Calculated properties

Within DFT-HSE06, SnTa3 (Pm-3n) (remark: doubtful: it includes the strain energy of another functional's geometry) is found to have an E_form of -0.13 eV per atom.
Within DFT (LDA), SnInSb (P63mc) (remark: doubtful: it includes the strain energy of another functional's geometry) is found to have an E_form of 0.02 eV per atom.
Ga4CuIr2Sr (R-3m) was studied in PET-OMat-S (machine-learned potential), where its E_form equals -0.37 eV per atom.
Cd2HgS3 (Cmc21) was studied in DFT-PBEsol, where its E_form equals -0.49 eV per atom.